Relaxed structures from a DFT study of these cases:
- an As dangling bond (backed by two Ga and one As) with added F near the interface of Al2O3 on As-terminated GaAs(001)
- an As dangling bond (backed by two Ga and one As) near the interface of Al2O3 on As-terminated GaAs(001)

They can include metastable forms and reference structures, such as a clean host or a free molecule. Learned potentials proposed many of the starting structures, and made any amorphous part.

A periodic cell (Al56As56FGa48H3O78, charge -1, net moment 1 μB), relaxed in HSE06:
242
Lattice="11.3358 0 0 0 11.3358 0 -0.0883 -0.3394 31.3893" pbc="T T T"
As 0.797 0.349 0.337
As 3.542 3.509 0.264
As 1.077 6.513 0.263
As 7.501 7.275 0.325
H 0.003 5.448 0.453
As 10.237 9.993 0.507
As 4.773 10.097 0.767
As 6.343 0.499 1.328
Ga 8.501 5.225 1.347
Ga 11.098 2.47 1.572
Ga 2.621 5.242 1.708
Ga 5.255 2.677 1.775
Ga 11.286 8.003 1.814
Ga 5.82 8.101 1.868
Ga 2.657 10.954 1.87
Ga 8.495 10.856 2.143
As 7.004 3.929 3.003
As 9.755 6.609 3.121
As 4.162 6.687 3.071
As 1.233 3.798 3.154
As 4.002 1.115 3.309
As 9.877 1.123 3.285
As 1.339 9.443 3.252
As 7.058 9.432 3.494
Ga 5.584 5.279 4.508
Ga 8.344 2.527 4.57
Ga 11.202 5.25 4.561
Ga 2.791 8.035 4.619
Ga 11.26 10.936 4.641
Ga 2.604 2.502 4.71
Ga 8.481 7.958 4.742
Ga 5.53 10.99 4.652
As 6.984 1.073 6.025
As 4.155 3.901 6.008
As 9.785 3.881 6.042
As 1.327 6.642 6.011
As 1.288 1.007 6.115
As 6.957 6.619 6.083
As 4.141 9.522 6.051
As 9.864 9.5 6.064
Ga 5.562 2.483 7.437
Ga 8.414 10.953 7.432
Ga 11.193 2.447 7.473
Ga 2.752 5.284 7.467
Ga 8.396 5.256 7.505
Ga 5.579 8.119 7.458
Ga 11.294 8.092 7.451
Ga 2.745 10.937 7.498
As 9.807 1.023 8.901
As 4.18 1.051 8.875
As 1.32 3.855 8.876
As 6.977 3.85 8.911
As 4.161 6.718 8.891
As 9.843 6.706 8.87
As 1.337 9.504 8.902
As 7.006 9.541 8.872
Ga 8.402 2.447 10.325
Ga 2.757 2.458 10.301
Ga 5.594 5.319 10.303
Ga 11.246 5.284 10.292
Ga 2.759 8.122 10.335
Ga 8.437 8.125 10.292
Ga 11.242 10.921 10.296
Ga 5.617 10.991 10.295
As 1.343 1.003 11.684
As 4.18 3.913 11.71
As 9.79 3.917 11.72
As 1.337 6.675 11.73
As 7.038 6.71 11.734
As 9.819 9.531 11.747
As 4.192 9.581 11.701
As 7.035 1.033 11.772
Ga 11.212 2.428 13.018
Ga 5.646 2.549 13.115
Ga 11.222 8.065 13.125
Ga 5.651 8.201 13.086
Ga 2.767 5.291 13.178
Ga 2.794 10.986 13.152
Ga 8.454 10.956 13.234
Ga 8.408 5.311 13.251
As 1.321 3.75 14.445
As 4.223 1.171 14.495
As 4.264 6.796 14.511
As 1.348 9.475 14.477
As 9.921 1.075 14.558
As 7.003 9.519 14.637
As 7.002 3.873 14.697
As 9.867 6.713 14.68
Ga 11.197 5.027 15.915
Ga 2.81 8.168 15.931
Ga 0.083 10.96 15.923
Ga 5.638 11.127 15.918
Ga 2.766 2.483 15.997
Ga 5.469 5.303 16.042
Ga 8.511 2.424 16.1
Ga 8.515 8.215 16.149
As 1.903 6.055 17.006
As 3.676 10.202 17.168
As 9.532 10.161 17.163
As 1.839 0.597 17.407
As 3.665 4.342 17.437
As 10.111 3.584 17.52
As 7.048 6.675 17.529
As 7.021 1.02 17.555
H 5.926 2.109 17.724
H 1.439 6.319 18.419
Al 8.719 5.225 18.622
Al 10.053 9.862 19.431
Al 4.262 10.284 19.517
O 9.763 6.137 19.711
Al 6.417 7.417 19.748
O 10.925 8.354 19.954
O 5.085 8.749 20.014
O 5.33 0.313 20.101
O 8.425 10.162 20.128
O 8.214 4.372 20.182
O 2.262 7.505 20.235
O 2.594 10.329 20.178
Al 7.296 0.155 20.313
O 2.758 2.014 20.26
Al 1.507 0.596 20.42
O 5.514 3.276 20.431
Al 1.215 9.092 20.397
O 0.092 10.674 20.412
O 5.151 6.284 20.472
O 8.283 1.634 20.561
Al 4.472 1.825 20.583
O 0.29 1.991 20.614
O 0.391 4.661 20.636
Al 3.964 7.579 20.721
Al 7.28 3.098 20.839
O 2.882 4.706 20.819
Al 1.588 5.931 20.818
O 7.771 7.777 20.804
Al 9.621 7.449 20.937
Al 1.568 3.293 20.955
Al 9.921 4.796 20.956
Al 4.629 4.721 21.157
Al 10.013 1.698 21.295
Al 7.903 9.268 21.883
O 9.722 3.302 22.075
O 9.641 8.936 22.137
O 7.245 10.956 22.127
O 9.774 6.094 22.199
O 1.094 9.068 22.165
O 1.82 0.658 22.277
O 4.438 1.741 22.349
O 3.793 7.757 22.45
Al 10.972 10.149 22.381
O 10.176 0.427 22.483
O 1.369 6.397 22.527
O 7.053 2.94 22.606
O 1.534 3.482 22.887
O 4.902 4.554 22.865
O 4.19 10.28 22.906
Al 3.451 0.422 23.017
Al 2.104 7.944 23.038
O 6.708 8.569 23.175
Al 4.968 8.85 23.281
Al 8.608 3.108 23.443
Al 5.492 2.638 23.457
Al 1.398 1.838 23.566
Al 1.359 5.091 23.726
Al 7.565 0.262 23.76
Al 9.577 5.981 23.94
O 8.691 1.581 24.225
O -0.054 10.381 24.159
O 6.057 0.971 24.353
O 8.527 4.557 24.383
Al 10.113 0.442 24.503
O 2.789 1.165 24.484
O 8.782 7.451 24.457
O 8.713 10.447 24.545
O 0.007 1.868 24.573
Al 4.675 5.089 24.604
O 2.83 5.642 24.576
O 11.15 5.401 24.658
O 2.089 8.527 24.684
Al 6.775 7.727 24.844
O 4.955 8.291 24.946
O 5.014 3.352 24.96
O 6.337 5.991 25.025
Al 9.144 8.93 25.368
Al 0.811 9.582 25.412
Al 3.511 9.054 25.826
Al 7.568 4.984 25.88
O 4.3 10.642 25.929
Al 5.643 0.427 25.995
Al 2.909 0.593 26.176
O 7.601 8.597 26.279
O 10.765 8.811 26.278
O 10.431 0.493 26.399
Al 0.028 2.012 26.366
Al 2.804 6.065 26.362
O 1.982 10.387 26.385
O 4.215 5.074 26.48
Al 10.867 5.146 26.516
O 9.074 5.708 26.579
Al 4.803 3.427 26.745
O 4.48 1.561 26.826
O 1.753 1.909 26.784
O 7.004 0.199 26.947
O 10.62 3.472 26.935
O 1.229 5.585 26.923
O 6.615 3.907 26.956
O 3.217 7.71 26.969
Al 7.772 8.37 28.017
Al 10.458 0.218 28.147
Al 11.105 8.549 28.111
O 3.776 3.176 28.418
Al 8.969 5.989 28.38
O 7.289 6.71 28.373
O 9.47 7.935 28.438
Al 1.728 2.345 28.543
O 11.234 1.731 28.63
O 10.669 5.488 28.558
O 0.242 10.223 28.617
Al 6.974 0.35 28.662
Al 4.47 1.451 28.737
Al 6.896 3.723 28.729
O 1.114 7.582 28.675
O 8.923 -0.211 28.768
Al 1.13 5.705 28.848
Al 3.009 7.72 28.772
O 6.253 2.081 28.936
O 8.547 4.272 28.871
O 5.199 -0.165 29.014
O 2.675 0.889 29.04
Al 10.527 3.595 28.965
O 1.084 3.87 29.128
O 2.958 5.893 29.089
O 4.831 7.81 29.326
O 7.109 9.405 29.268
O 5.662 4.878 29.438
O 3.006 9.457 29.354
Al 1.776 10.719 29.505
Al 3.927 4.481 29.649
Al 6.106 6.596 29.702
Al 4.849 9.584 29.718
Al 8.463 10.163 30.193
F 7.419 0.251 30.469
As 9.528 3.127 31.36

A periodic cell (Al56As56FGa48H3O78, charge -1, net moment 1 μB), relaxed in HSE06:
242
Lattice="11.3358 0 0 0 11.3358 0 -0.0883 -0.3394 31.3893" pbc="T T T"
As 9.635 3.467 0.014
As 3.56 3.556 0.263
As 1.067 6.529 0.259
As 7.518 7.295 0.348
As 0.826 0.359 0.356
H 0.003 5.466 0.489
As 10.237 10.04 0.513
As 4.817 10.132 0.74
As 6.376 0.562 1.281
Ga 8.54 5.255 1.38
Ga 11.143 2.489 1.599
Ga 2.641 5.286 1.702
Ga 5.275 2.709 1.77
Ga 11.282 8.087 1.764
Ga 5.837 8.155 1.88
Ga 2.698 10.964 1.868
Ga 8.509 10.924 2.115
As 7.025 3.956 3.006
As 4.185 6.722 3.071
As 9.799 6.657 3.116
As 1.269 3.835 3.159
As 1.368 9.458 3.248
As 4.03 1.142 3.301
As 9.905 1.15 3.297
As 7.098 9.482 3.484
Ga 5.604 5.309 4.505
Ga 8.368 2.554 4.572
Ga 11.227 5.283 4.559
Ga 2.811 8.061 4.621
Ga 5.558 11.02 4.643
Ga 11.291 10.953 4.635
Ga 2.633 2.522 4.708
Ga 8.504 7.991 4.73
As 7.007 1.098 6.026
As 4.179 3.925 6.007
As 9.808 3.913 6.039
As 1.35 6.666 6.016
As 4.166 9.551 6.045
As 1.31 1.031 6.113
As 6.979 6.65 6.075
As 9.888 9.523 6.062
Ga 5.583 2.505 7.435
Ga 11.313 8.113 7.45
Ga 8.435 10.974 7.428
Ga 11.211 2.469 7.466
Ga 2.772 5.303 7.466
Ga 8.414 5.282 7.498
Ga 5.598 8.144 7.452
Ga 2.766 10.96 7.493
As 9.826 1.045 8.898
As 4.199 1.072 8.873
As 1.337 3.874 8.874
As 6.997 3.874 8.907
As 4.18 6.74 8.887
As 9.861 6.726 8.869
As 1.356 9.525 8.899
As 7.025 9.561 8.869
Ga 2.772 2.473 10.297
Ga 8.417 2.465 10.32
Ga 5.609 5.336 10.298
Ga 11.26 5.3 10.288
Ga 2.774 8.138 10.33
Ga 8.451 8.142 10.288
Ga 11.258 10.939 10.29
Ga 5.632 11.008 10.29
As 1.357 1.018 11.681
As 4.194 3.928 11.706
As 9.804 3.931 11.719
As 1.351 6.69 11.726
As 7.053 6.725 11.732
As 9.834 9.546 11.742
As 4.206 9.597 11.698
As 7.048 1.048 11.768
Ga 11.223 2.438 13.015
Ga 5.656 2.56 13.11
Ga 11.233 8.076 13.12
Ga 5.661 8.212 13.08
Ga 2.804 10.998 13.148
Ga 2.776 5.301 13.172
Ga 8.419 5.322 13.247
Ga 8.465 10.967 13.227
As 1.331 3.759 14.442
As 4.233 1.181 14.494
As 4.272 6.806 14.504
As 1.357 9.485 14.473
As 9.93 1.082 14.555
As 7.012 9.53 14.632
As 7.012 3.881 14.693
As 9.878 6.722 14.678
Ga 11.204 5.032 15.911
Ga 2.816 8.172 15.924
Ga 0.089 10.966 15.921
Ga 5.646 11.134 15.916
Ga 2.773 2.489 15.995
Ga 5.473 5.309 16.031
Ga 8.516 2.426 16.095
Ga 8.52 8.221 16.14
As 1.91 6.058 17.001
As 3.682 10.205 17.162
As 9.537 10.165 17.16
As 1.846 0.6 17.408
As 3.674 4.348 17.434
As 10.117 3.583 17.513
As 7.047 6.678 17.519
As 7.027 1.022 17.558
H 5.931 2.11 17.73
H 1.445 6.318 18.416
Al 8.71 5.215 18.602
Al 10.05 9.85 19.425
Al 4.258 10.27 19.509
O 9.753 6.124 19.694
Al 6.41 7.403 19.738
O 10.919 8.34 19.951
O 5.079 8.736 20.012
O 5.327 0.297 20.1
O 8.421 10.146 20.129
O 8.207 4.352 20.165
O 2.255 7.496 20.233
O 2.59 10.314 20.174
Al 7.291 0.139 20.31
O 2.755 2.001 20.257
Al 1.505 0.58 20.408
O 5.506 3.262 20.426
Al 1.209 9.081 20.395
O 0.086 10.66 20.407
O 5.144 6.271 20.466
O 8.28 1.615 20.566
Al 4.469 1.809 20.579
O 0.287 1.974 20.609
O 0.384 4.646 20.618
Al 3.958 7.566 20.717
Al 7.272 3.081 20.827
O 2.872 4.694 20.803
Al 1.578 5.919 20.799
O 7.764 7.76 20.798
Al 1.563 3.281 20.938
Al 9.914 4.774 20.928
Al 9.612 7.433 20.922
Al 4.618 4.708 21.146
Al 10.013 1.674 21.291
Al 7.896 9.251 21.874
O 9.719 3.283 22.06
O 9.632 8.914 22.136
O 7.24 10.936 22.132
O 9.767 6.07 22.175
O 1.088 9.055 22.164
O 1.819 0.637 22.268
O 4.435 1.719 22.346
O 3.785 7.738 22.448
Al 10.962 10.125 22.385
O 10.179 0.407 22.486
O 1.356 6.38 22.511
O 7.04 2.926 22.598
O 1.529 3.471 22.87
O 4.876 4.545 22.856
O 4.186 10.261 22.907
Al 3.446 0.403 23.014
Al 2.094 7.924 23.033
O 6.701 8.541 23.17
Al 4.96 8.83 23.278
Al 8.602 3.082 23.42
Al 1.4 1.826 23.544
Al 5.484 2.617 23.457
Al 1.343 5.076 23.709
Al 7.555 0.243 23.767
Al 9.569 5.956 23.907
O 8.687 1.563 24.218
O 11.249 10.336 24.174
O 6.054 0.965 24.365
O 8.514 4.533 24.358
O 8.796 7.421 24.448
Al 10.109 0.428 24.511
O 2.784 1.156 24.475
O 0.008 1.859 24.549
Al 4.631 5.075 24.592
O 11.132 5.386 24.646
O 2.793 5.627 24.583
O 8.698 10.432 24.563
O 2.074 8.494 24.682
Al 6.76 7.694 24.825
O 4.946 8.271 24.944
O 4.989 3.343 24.951
O 6.312 5.961 25.009
Al 9.146 8.908 25.356
Al 0.797 9.541 25.42
Al 7.524 4.924 25.831
Al 3.498 9.049 25.823
O 4.298 10.633 25.919
Al 5.643 0.415 26.015
Al 2.907 0.579 26.167
Al 0.048 2.028 26.334
O 7.603 8.522 26.258
O 10.748 8.778 26.311
O 10.451 0.515 26.399
Al 2.77 6.068 26.379
O 1.981 10.366 26.358
O 4.18 5.065 26.472
Al 10.858 5.146 26.497
O 9.022 5.638 26.585
Al 4.758 3.414 26.733
O 4.47 1.553 26.828
O 1.761 1.907 26.781
O 10.651 3.48 26.927
O 1.179 5.634 26.946
O 6.991 0.179 26.975
O 6.579 3.877 26.955
O 3.2 7.712 26.972
Al 7.76 8.349 27.985
Al 10.466 0.277 28.155
Al 11.106 8.677 28.165
O 3.766 3.179 28.414
Al 8.87 5.651 28.367
Al 1.764 2.377 28.538
O 7.44 6.682 28.472
O 10.588 5.519 28.603
O 0.304 10.325 28.617
Al 6.986 0.271 28.712
Al 4.47 1.422 28.748
O -0.08 1.769 28.662
Al 6.835 3.621 28.729
O 1.069 7.628 28.697
O 9.404 8.58 28.664
O 8.916 -0.093 28.755
Al 3.01 7.73 28.779
O 8.521 4.02 28.852
Al 1.08 5.753 28.89
O 5.178 -0.185 29.003
O 6.226 2.013 28.997
Al 10.579 3.519 29.029
O 2.688 0.911 29.053
O 1.084 3.903 29.118
O 2.929 5.909 29.07
O 6.996 9.387 29.153
O 4.854 7.754 29.315
O 5.675 4.869 29.41
O 3.044 9.448 29.36
Al 1.832 10.734 29.54
Al 3.918 4.506 29.635
Al 6.137 6.574 29.746
Al 4.952 9.542 29.684
Al 8.626 9.917 29.928
F 7.461 -0.039 30.493

A periodic cell (Al56As56FGa48H3O78, charge -2), relaxed in HSE06:
242
Lattice="11.3358 0 0 0 11.3358 0 -0.0883 -0.3394 31.3893" pbc="T T T"
As 9.578 3.457 0.029
As 3.722 3.463 0.253
As 1.078 6.432 0.264
As 7.547 7.309 0.296
As 0.846 0.355 0.384
As 10.245 10.059 0.52
H 0.014 5.396 0.584
As 6.692 0.431 0.657
As 4.882 10.112 0.724
Ga 8.537 5.276 1.354
Ga 5.537 2.505 1.631
Ga 11.148 2.471 1.562
Ga 2.722 5.201 1.661
Ga -0.002 8.063 1.736
Ga 5.888 8.14 1.841
Ga 2.792 10.973 1.85
Ga 8.5 10.952 2.126
As 7.089 3.914 2.977
As 4.236 6.69 3.034
As 1.313 3.798 3.123
As 9.834 6.657 3.096
As 4.176 1.129 3.227
As 1.432 9.453 3.206
As 9.947 1.14 3.293
As 7.126 9.475 3.464
Ga 5.652 5.266 4.457
Ga 11.278 5.271 4.516
Ga 2.743 2.496 4.622
Ga 8.432 2.554 4.561
Ga 2.861 8.037 4.579
Ga 0.013 10.941 4.599
Ga 5.608 11 4.628
Ga 8.547 8 4.705
As 7.058 1.09 6.011
As 4.227 3.912 5.984
As 9.871 3.909 6.026
As 7.028 6.629 6.036
As 1.396 6.655 5.989
As 4.21 9.53 6.021
As 9.942 9.521 6.041
As 1.396 1.024 6.055
Ga 5.631 2.494 7.414
Ga 11.287 2.455 7.421
Ga 2.817 5.292 7.437
Ga 0.024 8.103 7.425
Ga 5.648 8.123 7.419
Ga 8.486 10.97 7.406
Ga 8.462 5.277 7.473
Ga 2.815 10.946 7.463
As 7.07 9.551 8.844
As 9.886 1.042 8.868
As 4.243 1.062 8.855
As 1.386 3.865 8.855
As 7.042 3.868 8.888
As 4.224 6.73 8.867
As 9.905 6.721 8.852
As 1.4 9.518 8.88
Ga 2.816 2.465 10.28
Ga 8.467 2.458 10.294
Ga 5.651 5.328 10.281
Ga 11.302 5.29 10.269
Ga 2.817 8.13 10.31
Ga 8.493 8.137 10.27
Ga 11.301 10.933 10.272
Ga 5.676 10.997 10.269
As 1.393 1.015 11.669
As 7.093 1.044 11.749
As 4.232 3.923 11.695
As 9.843 3.926 11.706
As 1.387 6.686 11.712
As 7.091 6.722 11.718
As 9.871 9.545 11.73
As 4.245 9.591 11.683
Ga 11.256 2.432 13.008
Ga 5.697 2.554 13.097
Ga 11.265 8.071 13.109
Ga 5.698 8.207 13.07
Ga 2.839 10.991 13.132
Ga 2.811 5.298 13.162
Ga 8.454 5.319 13.235
Ga 8.499 10.964 13.219
As 1.357 3.762 14.437
As 4.265 1.177 14.478
As 4.307 6.805 14.497
As 1.387 9.483 14.462
As 9.959 1.082 14.554
As 7.042 9.529 14.627
As 7.043 3.883 14.685
As 9.902 6.725 14.674
Ga 11.227 5.036 15.911
Ga 2.848 8.174 15.915
Ga 0.119 10.963 15.917
Ga 5.67 11.134 15.912
Ga 2.802 2.486 15.98
Ga 5.505 5.312 16.033
Ga 8.54 2.43 16.095
Ga 8.541 8.223 16.151
As 1.941 6.062 16.992
As 3.703 10.208 17.165
As 9.571 10.161 17.168
As 1.872 0.606 17.394
As 3.7 4.345 17.425
As 10.127 3.603 17.52
As 7.056 6.688 17.544
As 7.039 1.03 17.551
H 5.944 2.121 17.703
H 1.497 6.337 18.409
Al 8.709 5.216 18.639
Al 10.029 9.849 19.451
Al 4.236 10.277 19.527
O 9.727 6.127 19.75
Al 6.384 7.412 19.769
O 10.891 8.338 19.979
O 5.05 8.74 20.029
O 5.304 0.308 20.113
O 8.402 10.152 20.132
O 8.188 4.345 20.183
O 2.568 10.315 20.189
Al 7.27 0.132 20.344
O 2.719 1.994 20.294
O 2.232 7.484 20.26
O 5.473 3.265 20.447
Al 1.186 9.072 20.416
O 0.074 10.655 20.426
Al 1.479 0.576 20.475
O 5.114 6.276 20.488
O 8.246 1.617 20.586
Al 4.437 1.811 20.614
O 0.255 1.969 20.646
O 0.352 4.645 20.659
O 2.843 4.685 20.838
Al 1.552 5.913 20.848
Al 3.933 7.575 20.756
O 7.724 7.769 20.843
Al 7.242 3.084 20.851
Al 1.526 3.276 20.991
Al 9.882 4.785 20.994
Al 9.58 7.438 20.974
Al 4.591 4.713 21.176
Al 9.974 1.679 21.323
Al 7.855 9.241 21.951
O 9.68 3.284 22.096
O 7.196 10.936 22.14
O 9.725 6.079 22.238
O 9.601 8.915 22.154
O 1.067 9.045 22.181
O 1.788 0.639 22.321
O 4.399 1.738 22.379
Al 10.94 10.111 22.403
O 10.145 0.39 22.489
O 1.323 6.377 22.548
O 3.762 7.751 22.483
O 7.002 2.936 22.615
O 1.478 3.466 22.917
O 4.861 4.556 22.885
O 4.155 10.278 22.947
Al 3.422 0.424 23.075
Al 2.067 7.917 23.071
O 6.666 8.571 23.237
Al 4.926 8.845 23.343
Al 5.44 2.667 23.48
Al 8.555 3.098 23.459
Al 1.345 1.823 23.605
Al 7.489 0.249 23.779
Al 1.3 5.079 23.766
Al 9.524 5.974 23.993
O 8.636 1.557 24.211
O 11.214 10.318 24.179
O 6 0.98 24.388
O 8.46 4.545 24.389
Al 10.043 0.392 24.485
O 2.743 1.185 24.525
O 8.754 7.461 24.495
O 8.644 10.427 24.527
O -0.067 1.813 24.585
Al 4.632 5.116 24.635
O 2.771 5.643 24.595
O 11.096 5.373 24.692
O 2.041 8.496 24.707
Al 6.746 7.759 24.948
O 4.966 3.372 24.986
O 6.301 6.013 25.045
O 4.912 8.306 25.009
Al 9.125 8.939 25.407
Al 0.759 9.538 25.443
Al 7.509 4.978 25.895
Al 3.452 9.073 25.878
Al 5.573 0.48 26.045
O 4.27 10.656 25.981
Al 2.843 0.601 26.219
O 7.613 8.656 26.34
O 10.726 8.804 26.332
O 10.307 0.41 26.382
Al 11.212 1.94 26.379
Al 2.74 6.069 26.396
O 1.958 10.369 26.355
O 4.188 5.128 26.476
Al 10.806 5.099 26.576
O 9.013 5.671 26.58
O 1.591 1.827 26.838
Al 4.731 3.465 26.778
O 4.37 1.592 26.855
O 10.51 3.413 26.944
O 6.934 0.316 27.033
O 6.556 3.912 26.977
O 1.185 5.525 26.954
O 3.134 7.716 26.999
Al 10.37 -0.013 28.104
Al 7.944 8.613 28.122
Al 11.041 8.553 28.214
O 3.756 3.292 28.386
Al 8.904 6.031 28.377
O 7.279 6.891 28.379
O 10.604 5.412 28.538
O 9.516 7.732 28.5
O 9.148 10.133 28.531
O 10.981 1.588 28.643
Al 1.398 2.214 28.594
O 0.352 10.208 28.609
Al 6.649 0.496 28.706
O 1.06 7.547 28.73
Al 4.267 1.589 28.823
Al 6.804 3.777 28.756
Al 2.947 7.717 28.81
O 8.459 4.3 28.905
Al 1.057 5.655 28.888
O 6.062 2.186 29.02
Al 10.347 3.598 29.002
O 4.991 -0.05 29.077
O 2.538 0.948 29.1
O 2.888 5.88 29.116
O 0.93 3.776 29.168
O 4.771 7.808 29.334
O 6.894 9.601 29.299
O 5.638 4.976 29.435
O 2.996 9.459 29.37
F 8.178 0.71 29.588
Al 1.78 10.706 29.565
Al 3.921 4.526 29.654
Al 6.107 6.683 29.668
Al 4.87 9.59 29.7
Al 8.333 10.303 30.215
